MgNi₄O₈ (No. 166) | r2SCAN+U | r2SCAN+U full-QHA orientation-averaged linear expansion coefficient αL(300 K): 6.9 ppm/°C | proportion of the positive part of the thermal expansion coefficient α at 300 K cancelled by phonons with Grüneisen parameter γ < 0, from r2SCAN with a Hubbard U correction: 0.00 %
tetragonal spinel copper chromite | r2SCAN+U | r2SCAN+U full-QHA orientation-averaged linear expansion coefficient αL(300 K): 10.7 ppm/°C | proportion of the positive part of the thermal expansion coefficient α at 300 K cancelled by phonons with Grüneisen parameter γ < 0, from r2SCAN with a Hubbard U correction: 0.00 %
CuB4O7 (Cmcm) | r2SCAN+U | r2SCAN+U full-QHA orientation-averaged linear expansion coefficient αL(300 K): 4.6 ppm/°C | proportion of the positive part of the thermal expansion coefficient α at 300 K cancelled by phonons with Grüneisen parameter γ < 0, from r2SCAN with a Hubbard U correction: 0.00 % | lowest linear thermal expansivity αL in any direction at 300 K computed with r2SCAN+U: 3.3 ppm/°C | r2SCAN+U maximum principal thermal expansivity at 300 K: 6.5 ppm/°C
MgV₄O₁₀ (No. 2) | r2SCAN+U | r2SCAN+U full-QHA orientation-averaged linear expansion coefficient αL(300 K): 8.1 ppm/°C | proportion of the positive part of the thermal expansion coefficient α at 300 K cancelled by phonons with Grüneisen parameter γ < 0, from r2SCAN with a Hubbard U correction: 1 %